Compound	Symmetry	System	Theory	Remark	Result
Ru2Al3	I4/mmm	free-standing 1.21 nm diameter [110] nanowire, 37 atoms per repeat, as Al22Ru15	PBEsol on rescaled r2SCAN geometries	this method missed its lab check on elements' work functions	work function Φ 4.27 eV
HZO	P21, monoclinic	Pd interstitial, atomically ordered alloy	r²SCAN	the spin is unsure; a lower state may be missing	number of singly occupied orbitals in the +4 charge state 0.0; number of singly occupied orbitals in the +3 charge state 1; number of singly occupied orbitals in the +2 charge state 0.0; number of singly occupied orbitals in the +1 charge state 1; number of singly occupied orbitals in the 0 charge state 0.0; number of singly occupied orbitals in the -2 charge state 0.0
zinc-blende GeSi	F-43m, cubic	W-for-Ge substitution, ordered supercell, q = 0, 2 unpaired spins	HSE06 (partly with r2SCAN force constants) + T-matrix	not checked against measurements; leaves out scattering by the defect's spin or reorientation; from a small supercell, whose images affect the defect strongly; the real, disordered material conducts heat much less well	lowest-lying phonon scattering resonance frequency, phase-shift derived, sharp or broad 2.2 THz
AlN(0001) with a 3:4 F:top-layer Al ratio, after substitution of 4.0 N nm⁻² by 3 F apiece	-	1.00 nm² slab cell	r2SCAN+rVV10	a rebuilt layer, which a real surface needn't reach; the polar slab has an unscreened field	N_broken (back bonds, per cell) 2
gas-phase reaction AlCp3 → AlCp2 + Cp	-	-	PBE0-D3(BJ)	not checked against measurements	ΔS_rxn at 298 K and 1 bar 208 J/(mol K)
amorphous Ga-Zn mixed oxide with a molar Ga-to-Zn ratio of 1:5	-	Zn atom (bonded to 5 O; to 4 O without the defect; 2.48 Å from the defect) at interstitial H (charge +1; as a hydroxyl; nearest metals Zn at 2.5 Å, Zn at 2.6 Å, Zn at 2.6 Å, Zn at 2.7 Å and Zn at 2.7 Å)	r²SCAN	not checked against measurements; a learned potential made the glass; includes a lasting rearrangement of the glass; without the cell's charged background, about 0.2 eV higher per unit of positive charge; with the core hole its sign may differ	initial-state ΔBE(Zn 1s) vs. the Zn mean in the defect-free film 0.11 eV; initial-state chemical shift of the Zn 1s XPS binding energy from the same atom's defect-free value 0.19 eV
amorphous In-Zn oxide (In:Zn = 1:2)	-	O atom (bonded to 1 In and 3 Zn; 2.63 Å from the defect) at an O vacancy (charge 0; the missing O was bonded to 2 In and 2 Zn; nearest metals Zn at 1.5 Å, Zn at 1.6 Å, In at 2.3 Å, In at 2.6 Å and Zn at 2.9 Å)	HSE06 on r2SCAN geometries	such values missed their lab check; a learned potential made the glass	C_Q(¹⁷O) 3.21 MHz
SiO2 (amorphous, 4.1 surface OH per nm²)	-	C atom (bonded to 2 H, O and C; one of 4 alike) of intact adsorbed Hf(OEt)4, θ = 0.34 nm⁻²	HSE06 ΔSCF on r2SCAN+rVV10 geometries	not checked against measurements; one small patch, and a learned potential made the glass; the surface is metastable, as it has a lower form; at best metastable, as a reacted form is lower	core-level C 1s binding-energy shift (relative to C bonded to 2 H, O and C in gaseous Hf(OEt)4) -0.01 eV